First-principles data

Vanadium (V, which isn't a vacancy) on Ga's site in beta-Ga2O3 (C2/m) (charge 0, spin 1, on the Ga site with 6 O at a mean 2.00 Å, about Cs symmetry, nucleus: Ga with 6 O at 1.94 to 2.08 Å, 3.05 Å from the atom with the most spin, mean of 2 alike) was studied in DD-PBE0 on HSE06 geometries, where its nuclear quadrupole coupling constant (NQCC) of gallium-69 equals 9.40 MHz and its local spin population from Voronoi analysis equals 0.005 electrons.